{"formula": "ordered Si0.5Ge0.5O2", "sg": "I41md", "case": "+2% uniaxial strain along [001]", "xc": "r²SCAN", "energy relative to the unstrained cell [meV/atom]": 5.611, "uniaxial stress, positive in tension [GPa]": 10.37}
{"formula": "Al7Ni5Co2", "sg": "P2/m", "case": "-1.2% biaxial strain in the (010) plane", "xc": "MACE-MPA-0 (machine-learned potential)", "energy relative to the unstrained cell [meV/atom]": 2.028, "mean in-plane stress, positive in tension [GPa]": -2.218}
{"formula": "CdZn3S2Te2", "sg": "Cmm2", "case": "+2% biaxial strain in the (010) plane", "xc": "PET-MAD-S 1.6 (machine-learned potential)", "energy relative to the unstrained cell [meV/atom]": 6.317, "mean in-plane stress, positive in tension [GPa]": 1.956}
{"formula": "Al2Ga2P2AsSb", "sg": "Cm", "case": "-1.5% biaxial strain in the (100) plane", "xc": "GFN1-xTB (tight binding)", "energy relative to the unstrained cell [meV/atom]": 4.701, "mean in-plane stress, positive in tension [GPa]": -2.224}